Calculations on a C atom (bonded to 3 H and C; one of 2 alike) of intact adsorbed HNEt2 on Mo(110) (clean surface) (surface coverage 0.89 nm⁻²) with r2SCAN+rVV10 yield a C-H bond length (min) of 1.09 Å, a maximum C–H bond length of 1.10 Å, a bond distance R(C–C) of 1.51 Å and a vertical position with respect to the top non-H surface atom prior to adsorption of 3.5 Å.
With harmonic transition-state theory on RPBE//rev-vdW-DF2, we obtain for the reaction Ir(CH2CHCHCH2)(Cp)* → Ir(cyclo[CCHCHCHCH])(CH2CHCHCH2)* + H* on Ir(211) precovered with 7.7 NH per nm² (1.82 nm² cell) (remark: may be too fast, as any rise to the separated fragments isn't counted; the reactant is unbound in this method, so this means little) a log10 of the forward rate constant in s⁻¹ at 200 °C of -0.6, a log10 of the forward rate constant in s⁻¹ at 300 °C of 1.7 and a log10 of the forward rate constant in s⁻¹ at 400 °C of 3.4.
Calculations on indium- and tantalum-doped TiO2 anatase (1 In and 1 Ta in place of titanium in 16 formula units) (cell relaxed to zero stress, most favorable configuration found, in space group Pm) with DD-PBE0 on r2SCAN+rVV10 geometries (remark: not checked against measurements) yield a theoretical VBM–CBM gap of 3.58 eV.
With r2SCAN+rVV10, we obtain for calcium-doped Hf0.75Zr0.25O2, antipolar orthorhombic phase (Pbca), 6.25% of cation sites doped, 3.12% of oxygen sites vacant as compensation (zero external stress, random alloy modelled by one Hf23Zr7Ca2O62 SQS) (remark: not checked against measurements) a theoretical VBM–CBM gap (counting any defect levels) of 4.19 eV.
With rev-vdW-DF2, we obtain for a 3-atom Re nanocluster on the hydroxylated α-Al2O3(0001) surface carrying 15.3 bridging OH per nm² (lowest-energy isomer identified, without surface reaction) (remark: the same calculation in r2SCAN+rVV10 missed its lab check; may include a change of the surface itself) a reaction energy for cluster(N) → cluster(N−1) + isolated adatom, all adsorbed of 4.44 eV.
Calculations on an O atom (bonded to 2 Ga and 2 Zn; 3.74 Å from the defect) at an O vacancy with one H 4.0 Å away (charge -1; as H on metal; the missing O was bonded to 1 Ga and 2 Zn; the metals nearest to the vacant site are Zn at 1.4 Å, Zn at 1.7 Å, Ga at 2.1 Å, Ga at 3.1 Å and Zn at 3.2 Å) in amorphous Ga-Zn mixed oxide with a molar Ga-to-Zn ratio of 1:2 with DFT (r2SCAN) (remark: not checked against measurements; a learned potential made the glass; metals trap two of the electrons, and in HSE06 such forms are almost never as stable as charge +1; without the cell's charged background, about 0.2 eV higher per unit of positive charge; with the core hole its sign may differ) yield an initial-state contribution to the O 1s binding energy shift from the average over O atoms in the defect-free film of 0.41 eV and an initial-state chemical shift of the O 1s XPS binding energy from the same atom's defect-free value of 0.08 eV.
Calculations on the reaction Ru(C6H6)(tmm)* → Ru(tmm)* + C6H6* on Ru(0001) precovered with 10.1 H per nm² (1.59 nm² cell, tmm: trimethylenemethane) with rev-vdW-DF2 (remark: this method missed its lab check on clean surfaces' barriers; the search may have missed a lower arrangement of the layer; any barrier to entering the layer is left out; DFT didn't follow the whole path) yield an E_a,app (from the gas-phase reactant) of -0.44 eV.
Calculations on a Si dangling bond (backed by three Si, a centre of the Pb family) near the interface of SiO2/Si0.75Ge0.25(110) strained to Si (0.7 Å into the Si0.75Ge0.25 from interface 2, total charge 0, reaction: Si-H + H2O → Si-OH + H2) with r2SCAN + transition-state theory with a kT/h prefactor (remark: one path at one site in one model; the bonds that change differ from those named; the products have a lower arrangement; not checked against measurements) yield a base-10 logarithm of the reverse rate constant (s⁻¹) including zero-point energy at 125 °C of 0.5 and a base-10 logarithm of the reverse rate constant (s⁻¹) including zero-point energy at 400 °C of 5.8.
With ωB97M-V//ωB97X-D3(BJ), we obtain for the gas-phase protolysis TaH2Cp2Cl + HCl → TaHCp2Cl2 + H2 (remark: this method missed its lab check on activation energies) a H(TS) − H(separated reactants) at 298 K on the singlet (S = 0) surface of 63.3 kJ mol⁻¹.
With hybrid DFT (HSE06), we obtain for tantalum at the antimony position in BiSbTe3 (space group No. 10) (alloy with an ordered atomic arrangement) (remark: an unsure finite-size correction; spin-orbit coupling matters here, and is left out; less sure for a partly filled d or f shell; a charge may not be stable; this method missed its lab check) a trap level E_t − E_v (+2/+1) of 0.39 eV, a trap depth E_c − E_t (+2/+1) of 0.24 eV, a trap level E_t − E_v (+1/0) of 0.56 eV and a trap depth E_c − E_t (+1/0) of 0.08 eV.
Calculations on an O atom (bonded to 4 In at 2.07 to 2.22 Å) in amorphous In-Ga-Zn-O (In:Ga:Zn = 10:1:1) (quenched sample no. 6, free of defects) with DFT (r2SCAN) (remark: such values missed their lab check; a learned potential made the glass) yield a nuclear quadrupole coupling constant C_Q of ¹⁷O of 2.65 MHz and a η_Q of 0.82.
With optB88-vdW//rev-vdW-DF2, we obtain for the reaction Co(acac)3* → Co(acac)2* + acac* on Si-terminated CoSi2(111) precovered with 16.1 Si per nm² (1.49 nm² cell, acac: acetylacetonate) (remark: the same calculation in rev-vdW-DF2 missed its lab check on clean surfaces' barriers; the barrier may be far too high, as the path may not begin at the reactant's lowest pose; DFT didn't follow the whole path) an activation barrier relative to the adsorbed reactant of 1.73 eV and an E_a,app (from the gas-phase reactant) of -0.22 eV.